We ran MS0 on a Hg-for-Ga substitution in cubic Ba₂RuIrGa₆ (space group Fm-3m) (substituted fraction x = 1/24) (remark: doubtful: it includes the strain energy of another functional's geometry) and found that its substitution energy is 0.35 eV.
When an In-for-vanadium substitution in A15 V₃Ge (substituted fraction x = 1/24) is calculated with r²SCAN+rVV10, the substitution energy is 1.37 eV.
We ran PET-MAD-S 1.6 (machine-learned potential) on a Cd-for-Al substitution in trigonal LaAl₂Ge₂ (space group P-3m1) (substituted fraction x = 1/12) and found that its substitution energy is 0.12 eV.
We ran r²SCAN+rVV10 on Ca substituting for Ti in 1T-TiSe2 (space group P-3m1) (1 in 9) and found that its substitution energy is 1.22 eV.